DFT results

InSc$_6$YN$_8$ [C2/m], substitutional Si on the N site (Si$_{\mathrm{N}}$) (next to 4 Sc and 2 Y), 1-in-16 replacement by optB86b-vdW (remark: doubtful: it includes the strain energy of another functional's geometry) => substitution energy 7.18 eV